Computed values

[r2SCAN+rVV10] hydroxylated monoclinic HfO2(-111) with 2.3 terminal and 2.3 bridging OH/nm², reaction O-Hf(NMe2)3* + H2O → O-Hf(NMe2)2(OH)* + HNMe2 (co-reactant's ligand exchange; following O-H* + Hf(NMe2)4 → O-Hf(NMe2)3* + HNMe2; the grafted Hf is bonded to two O of the surface), 1.31 nm² supercell: q_Bader of the reacting Hf atom at the TS = 2.56 e, q_Bader of the reacting N atom at the TS = -1.25 e, q_Bader of the reacting O atom at the TS = -1.23 e, q_Bader of the reacting H atom at the TS = 0.58 e
[r2SCAN+rVV10] α-cristobalite SiO2(101) surface with a single-silanol density of 4.9 nm⁻², reaction O-Hf(NEt2)3* + NH3 → O-Hf(NH2)(NEt2)2* + HNEt2 (co-reactant's ligand exchange; following O-H* + Hf(NEt2)4 → O-Hf(NEt2)3* + HNEt2; the grafted Hf is bonded to one O and one OH of the surface), 1.63 nm² supercell: q_Bader of the reacting Hf atom at the TS = 2.54 e, q_Bader of the reacting H atom at the TS = 0.48 e